Calculated properties

- Li$_2$EuO$_2$ [P$\bar{3}$m1, trigonal]: DFT (r2SCAN) ρ$_{calc}$ 5.69 g/cm³, energy above the lowest-energy combination of other phases 86 meV/atom, atomisation energy per atom 4.52 eV/atom, total DOS at the Fermi energy 0.16 per eV per atom
- Fe$_5$CoGa$_2$ [P4/mmm, tetragonal]: DFT (r2SCAN) ρ$_{calc}$ 8.23 g/cm³, energy above the lowest-energy combination of other phases 31 meV/atom, atomisation energy per atom 4.34 eV/atom, total DOS at the Fermi energy 0.45 per eV per atom
- Ca$_2$PbS$_3$ [P$\bar{3}$m1, trigonal]: DFT (r2SCAN) ρ$_{calc}$ 4.36 g/cm³, energy above the lowest-energy combination of other phases 16 meV/atom, atomisation energy per atom 4.49 eV/atom
- La3Cu3Bi4 [I-43d]: r2SCAN+rVV10 ρ$_{calc}$ 9.52 g/cm³, energy above the lowest-energy combination of other phases 5 meV/atom, atomisation energy per atom 4.31 eV/atom
- Tb2Pt2Sn [P4/mbm]: DFT (PBE) ρ$_{calc}$ 12.23 g/cm³, total DOS at the Fermi energy 0.46 per eV per atom
- Lu$_6$MoSb$_2$ [P$\bar{6}$2m, hexagonal]: DFT (PBE) ρ$_{calc}$ 9.76 g/cm³, energy above the lowest-energy combination of other phases -39 meV/atom, atomisation energy per atom 4.59 eV/atom, total DOS at the Fermi energy 0.32 per eV per atom
- cubic Na$_3$SbS$_4$: DFT (PBE) ρ$_{calc}$ 2.77 g/cm³, atomisation energy per atom 3.04 eV/atom
- TiSiAs [C2/m, monoclinic]: r2SCAN+rVV10 ρ$_{calc}$ 5.22 g/cm³, energy above the lowest-energy combination of other phases 205 meV/atom, atomisation energy per atom 4.78 eV/atom, total DOS at the Fermi energy 0.35 per eV per atom
- BaCdPb [P6$_3$/mmc, hexagonal]: DFT (r2SCAN) ρ$_{calc}$ 7.07 g/cm³, energy above the lowest-energy combination of other phases -38 meV/atom, atomisation energy per atom 2.58 eV/atom, total DOS at the Fermi energy 0.05 per eV per atom
- CaCuBi [P6$_3$/mmc, hexagonal]: DFT (PBE) ρ$_{calc}$ 6.81 g/cm³, atomisation energy per atom 3.14 eV/atom, total DOS at the Fermi energy 0.06 per eV per atom
- YbFeGe [C2/m, monoclinic]: DFT (r2SCAN) ρ$_{calc}$ 8.56 g/cm³, energy above the lowest-energy combination of other phases 233 meV/atom, atomisation energy per atom 3.84 eV/atom, total DOS at the Fermi energy 1.09 per eV per atom
- Os$_3$Be$_8$B$_6$ [Cm, monoclinic]: DFT (r2SCAN) ρ$_{calc}$ 8.57 g/cm³, atomisation energy per atom 5.50 eV/atom, total DOS at the Fermi energy 0.15 per eV per atom
- RbSc$_2$Cl$_6$ [Fd$\bar{3}$m, cubic]: DFT (r2SCAN) ρ$_{calc}$ 2.22 g/cm³, atomisation energy per atom 4.11 eV/atom, total DOS at the Fermi energy 0.28 per eV per atom
- monoclinic NiP$_2$ [C2/c, monoclinic]: DFT (PBE) ρ$_{calc}$ 4.48 g/cm³, energy above the lowest-energy combination of other phases 20 meV/atom, atomisation energy per atom 4.29 eV/atom [measured: density = 4.62 g/cm³]
- NbO$_2$I [Pnma, orthorhombic]: r2SCAN+rVV10 ρ$_{calc}$ 4.94 g/cm³, energy above the lowest-energy combination of other phases 49 meV/atom, atomisation energy per atom 5.67 eV/atom
- 1T-TiTe$_2$ [P$\bar{3}$m1, trigonal]: r2SCAN+rVV10 ρ$_{calc}$ 6.14 g/cm³, atomisation energy per atom 4.14 eV/atom, total DOS at the Fermi energy 0.416 per eV per atom [measured: density = 6.26 g/cm³ (CdI2 type, X-ray diffraction), cohesive energy = 3.84 eV per atom (heats of formation)]